r2SCAN+U+rVV10 run on CdMnSnCl6 (P-31c) finished: density of states effective mass for electrons = 2.5 m₀, effective density of states in the conduction band at 300 K = 9.9e+19 cm^-3, energy offset of the next same-spin conduction band = 0.10 eV, effective hole mass = 1.1 m₀, DOS effective mass m*_DOS (holes) = 1.7 m₀, valence-band effective DOS at 300 K = 5.5e+19 cm^-3
r2SCAN+rVV10 run on C2H7BaO8P (P2_1/c) finished: density of states effective mass for electrons = 13 m₀, effective density of states in the conduction band at 300 K = 1.2e+21 cm^-3, CB1–CB2 separation = 0.00 eV, effective hole mass = 6.3 m₀, DOS effective mass m*_DOS (holes) = 7.2 m₀, valence-band effective DOS at 300 K = 4.9e+20 cm^-3
r2SCAN+rVV10 run on FrK2TaPo4 (I-42m) finished: density of states effective mass for electrons = 0.90 m₀, effective density of states in the conduction band at 300 K = 2.1e+19 cm^-3, CB1–CB2 separation = 0.01 eV, effective hole mass = 0.71 m₀, DOS effective mass m*_DOS (holes) = 0.65 m₀, valence-band effective DOS at 300 K = 1.3e+19 cm^-3
r2SCAN+U run on Mn3Sn(PO4)6 (P1) finished: density of states effective mass for electrons = 11 m₀, effective density of states in the conduction band at 300 K = 9e+20 cm^-3, energy offset of the next same-spin conduction band = 0.01 eV, effective hole mass = 30 m₀, DOS effective mass m*_DOS (holes) = 14 m₀, valence-band effective DOS at 300 K = 1.3e+21 cm^-3
r2SCAN+rVV10 run on C2H14B2N2 (P2_1/c) finished: density of states effective mass for electrons = 1.4 m₀, effective density of states in the conduction band at 300 K = 4.2e+19 cm^-3, CB1–CB2 separation = 0.27 eV, effective hole mass = 7.8 m₀, DOS effective mass m*_DOS (holes) = 12 m₀, valence-band effective DOS at 300 K = 1e+21 cm^-3
r2SCAN run on Ba4BiScTi4O15 (Cmmm) finished: density of states effective mass for electrons = 2.3 m₀, effective density of states in the conduction band at 300 K = 8.7e+19 cm^-3, CB1–CB2 separation = 0.00 eV, effective hole mass = 2.1 m₀, DOS effective mass m*_DOS (holes) = 6.2 m₀, valence-band effective DOS at 300 K = 3.9e+20 cm^-3
r2SCAN run on Ca3H5Br (Cmcm) finished: density of states effective mass for electrons = 1.2 m₀, effective density of states in the conduction band at 300 K = 3.3e+19 cm^-3, CB1–CB2 separation = 0.48 eV, effective hole mass = 0.76 m₀, DOS effective mass m*_DOS (holes) = 1.2 m₀, valence-band effective DOS at 300 K = 3.2e+19 cm^-3
r2SCAN run on Ag3VO4 (Pmn21) finished: density of states effective mass for electrons = 0.86 m₀, effective density of states in the conduction band at 300 K = 2e+19 cm^-3, CB1–CB2 separation = 1.33 eV, effective hole mass = 3.1 m₀, DOS effective mass m*_DOS (holes) = 4.9 m₀, valence-band effective DOS at 300 K = 2.7e+20 cm^-3
r2SCAN run on SrZnTi2O6 (C2/c) finished: density of states effective mass for electrons = 11 m₀, effective density of states in the conduction band at 300 K = 8.6e+20 cm^-3, CB1–CB2 separation = 0.23 eV, effective hole mass = 2.9 m₀, DOS effective mass m*_DOS (holes) = 3.2 m₀, valence-band effective DOS at 300 K = 1.4e+20 cm^-3
r2SCAN run on Na5NiO2S (P4/mmm) finished: density of states effective mass for electrons = 20 m₀, effective density of states in the conduction band at 300 K = 2.2e+21 cm^-3, energy offset of the next same-spin conduction band = 0.33 eV, effective hole mass = 30 m₀, DOS effective mass m*_DOS (holes) = 14 m₀, valence-band effective DOS at 300 K = 1.3e+21 cm^-3
r2SCAN+rVV10 run on Rb2TbErTe4 (P2/m) finished: density of states effective mass for electrons = 1.1 m₀, effective density of states in the conduction band at 300 K = 3e+19 cm^-3, CB1–CB2 separation = 0.01 eV, effective hole mass = 0.51 m₀, DOS effective mass m*_DOS (holes) = 1.0 m₀, valence-band effective DOS at 300 K = 2.7e+19 cm^-3
r2SCAN run on NaGeNbO5 (P2_1/c) finished: density of states effective mass for electrons = 1.4 m₀, effective density of states in the conduction band at 300 K = 4.4e+19 cm^-3, CB1–CB2 separation = 0.27 eV, effective hole mass = 4.3 m₀, DOS effective mass m*_DOS (holes) = 4.3 m₀, valence-band effective DOS at 300 K = 2.2e+20 cm^-3
r2SCAN run on Ag5SbSe4 (Cmc2_1) finished: density of states effective mass for electrons = 0.16 m₀, effective density of states in the conduction band at 300 K = 1.6e+18 cm^-3, CB1–CB2 separation = 0.40 eV, effective hole mass = 0.75 m₀, DOS effective mass m*_DOS (holes) = 0.75 m₀, valence-band effective DOS at 300 K = 1.6e+19 cm^-3
r2SCAN+U run on Sr3MnSnO7 (I4mm) finished: density of states effective mass for electrons = 1.1 m₀, effective density of states in the conduction band at 300 K = 2.9e+19 cm^-3, energy offset of the next same-spin conduction band = 1.29 eV, effective hole mass = 3.1 m₀, DOS effective mass m*_DOS (holes) = 4.8 m₀, valence-band effective DOS at 300 K = 2.6e+20 cm^-3
r2SCAN run on Ba3Sc2O5Te (P4/mmm) finished: density of states effective mass for electrons = 0.96 m₀, effective density of states in the conduction band at 300 K = 2.4e+19 cm^-3, CB1–CB2 separation = 0.58 eV, effective hole mass = 0.79 m₀, DOS effective mass m*_DOS (holes) = 5.1 m₀, valence-band effective DOS at 300 K = 2.9e+20 cm^-3
r2SCAN run on calcium ferrite-type MgAl2O4 (Pnma) finished: density of states effective mass for electrons = 0.39 m₀, effective density of states in the conduction band at 300 K = 6.2e+18 cm^-3, CB1–CB2 separation = 1.61 eV, effective hole mass = 3.6 m₀, DOS effective mass m*_DOS (holes) = 6.5 m₀, valence-band effective DOS at 300 K = 4.2e+20 cm^-3